Computed values

rutile germania (P42/mnm, no. 136), (110) biaxial strain, ε = +2% by r²SCAN → strain energy per atom 14.70 meV atom⁻¹, direction-averaged in-plane stress σ_ip (positive for tension) 12.66 GPa
wurtzite cadmium sulphide, (0001) biaxial strain, ε = +3% by DFT-LDA → strain energy per atom 12.72 meV atom⁻¹, direction-averaged in-plane stress σ_ip (positive for tension) 2.905 GPa
Cs5H3F2 (C2/m), -1.2% biaxial strain in the (001) plane by r2SCAN+D4 → strain energy per atom 0.777 meV atom⁻¹, direction-averaged in-plane stress σ_ip (positive for tension) -0.361 GPa
palmierite-type strontium orthovanadate, (10-10) biaxial strain, ε = -1.5% by r2SCAN+SOC → strain energy per atom 3.777 meV atom⁻¹, direction-averaged in-plane stress σ_ip (positive for tension) -2.932 GPa
sphalerite zinc selenide, under uniaxial strain of +1% in the [110] direction, other dimensions fixed by r²SCAN → strain energy per atom 0.693 meV atom⁻¹, σ_uniaxial (tensile > 0) 1.114 GPa
ZrS2Br2 (C2/m, no. 12), +2% (001) biaxial strain, out-of-plane dimension fixed by rVV10 → strain energy per atom 5.480 meV atom⁻¹, direction-averaged in-plane stress σ_ip (positive for tension) 1.584 GPa
In2BNP2 (Cm, no. 8), under uniaxial strain of -2.25% in the [001] direction, other dimensions fixed by r²SCAN → strain energy per atom 4.854 meV atom⁻¹, σ_uniaxial (tensile > 0) -4.113 GPa
BeCdZn2S4 (R3m, no. 160), (0001) biaxial strain, ε = -1.5% by GGA-PBEsol → strain energy per atom 3.753 meV atom⁻¹, direction-averaged in-plane stress σ_ip (positive for tension) -2.127 GPa
CdZnSSe (R3m, no. 160), -1.5% strain applied along the [0001] axis by Stillinger-Weber (force field) → strain energy per atom 1.738 meV atom⁻¹, σ_uniaxial (tensile > 0) -1.562 GPa
SrSi2-type barium disilicide, under uniaxial strain of +1.5% in the [001] direction, other dimensions fixed by SevenNet-l3i5 (machine-learned potential) → strain energy per atom 1.007 meV atom⁻¹, σ_uniaxial (tensile > 0) 0.823 GPa
Au4Si (I-42m, no. 121), -4.5% strain applied along the [110] axis by PET-OMat-S (machine-learned potential) → strain energy per atom 4.045 meV atom⁻¹, σ_uniaxial (tensile > 0) -1.795 GPa
bismuth oxysulfide (P-3m1, no. 164), (0001) biaxial strain, ε = +2% by r²SCAN → strain energy per atom 6.219 meV atom⁻¹, direction-averaged in-plane stress σ_ip (positive for tension) 2.745 GPa
InGa2AlSb4 (I-4, no. 82), +1% strain applied along the [110] axis by r²SCAN → strain energy per atom 0.751 meV atom⁻¹, σ_uniaxial (tensile > 0) 0.784 GPa
W2AlGaS8 (Cm, no. 8), +4.5% shear, axes [010] and [100] by PET-OMat-S (machine-learned potential) → strain energy per atom 4.042 meV atom⁻¹, σ_shear 1.500 GPa
TaCr2Mn (F-43m, no. 216), (111) biaxial strain, ε = +2.4% by PET-OMat-S (machine-learned potential) → strain energy per atom 14.45 meV atom⁻¹, direction-averaged in-plane stress σ_ip (positive for tension) 7.430 GPa
ordered In0.8Al0.2N (R3m, no. 160), under uniaxial strain of -4.5% in the [1-100] direction, other dimensions fixed by GGA-PBEsol → strain energy per atom 22.34 meV atom⁻¹, σ_uniaxial (tensile > 0) -11.18 GPa
CuPS3 (P42/mnm, no. 136), +2.4% strain applied along the [001] axis by r2SCAN+D4 → strain energy per atom 2.285 meV atom⁻¹, σ_uniaxial (tensile > 0) 1.534 GPa
moganite (silica) (C2/c, no. 15), (100) biaxial strain, ε = +3% by TM → strain energy per atom 3.428 meV atom⁻¹, direction-averaged in-plane stress σ_ip (positive for tension) 1.795 GPa
rutile tin dioxide (P42/mnm, no. 136), +1.2% shear, axes [001] and [110] by r²SCAN → strain energy per atom 0.541 meV atom⁻¹, σ_shear 1.194 GPa
RuIn3 (P42/mnm, no. 136), +1.2% shear, axes [001] and [110] by PET-MAD-S 1.6 (machine-learned potential) → strain energy per atom 0.762 meV atom⁻¹, σ_shear 0.879 GPa
cubic boron nitride, +3.6% strain applied along the [001] axis by non-SCC DFTB (tight binding) → strain energy per atom 15.38 meV atom⁻¹, σ_uniaxial (tensile > 0) 21.25 GPa
CaPdF6 (Fm-3m, no. 225), (111) biaxial strain, ε = +2% by GGA-PBEsol → strain energy per atom 1.812 meV atom⁻¹, direction-averaged in-plane stress σ_ip (positive for tension) 0.841 GPa
Cs2KRbPt2C4 (Cm, no. 8), (010) biaxial strain, ε = -3% by GGA-PBEsol → strain energy per atom 28.23 meV atom⁻¹, direction-averaged in-plane stress σ_ip (positive for tension) -5.932 GPa
rhombohedral graphite (carbon), +1% strain applied along the [11-20] axis by rVV10 → strain energy per atom 2.759 meV atom⁻¹, σ_uniaxial (tensile > 0) 9.834 GPa
Ba2NF (R-3m), +2.4% biaxial strain in the (0001) plane by PET-MAD-S 1.6 (machine-learned potential) → strain energy per atom 7.778 meV atom⁻¹, direction-averaged in-plane stress σ_ip (positive for tension) 2.235 GPa
NaSr2AcTe2Se2 (P2/m, no. 10), +2% strain applied along the [010] axis by r²SCAN → strain energy per atom 2.503 meV atom⁻¹, σ_uniaxial (tensile > 0) 1.182 GPa
ε-bismuth(III) oxide, +3% (100) biaxial strain, out-of-plane dimension fixed by GGA-PBEsol → strain energy per atom 9.995 meV atom⁻¹, direction-averaged in-plane stress σ_ip (positive for tension) 2.826 GPa
gamma-silicon nitride, +1.8% shear, axes [001] and [110] by GGA-PBEsol → strain energy per atom 2.780 meV atom⁻¹, σ_shear 5.967 GPa
RuCoNiAl3 (P4mm, no. 99), (110) biaxial strain, ε = +1% by MACE-MPA-0 (machine-learned potential) → strain energy per atom 2.701 meV atom⁻¹, direction-averaged in-plane stress σ_ip (positive for tension) 3.391 GPa
ordered Sn0.125Ge0.125Si0.75 (P-42m, no. 111), +2.4% (001) biaxial strain, out-of-plane dimension fixed by GGA-PBEsol → strain energy per atom 13.90 meV atom⁻¹, direction-averaged in-plane stress σ_ip (positive for tension) 4.053 GPa
VCoGe (P63/mmc, no. 194), (0001) biaxial strain, ε = -0.8% by PET-OMAD-S (machine-learned potential) → strain energy per atom 2.177 meV atom⁻¹, direction-averaged in-plane stress σ_ip (positive for tension) -3.538 GPa
lanthanum tantalate (Cmc21, no. 36), (010) biaxial strain, ε = -3.6% by GGA-PBEsol → strain energy per atom 45.21 meV atom⁻¹, direction-averaged in-plane stress σ_ip (positive for tension) -15.25 GPa